formula  symmetry  method  calculated electronic band gap [eV]  expt.
In2HgSe3  #12  DD-r²SCANH with spin-orbit coupling  2.2  -
Ge2Te3  #166  HSE  0.0  -
scheelite-type HfSiO4  I41/a  HSE  6.8  HfSiO4 (amorphous): band gap 6.0 eV
PbCa2Si3O9  #2  HSE  5.8  -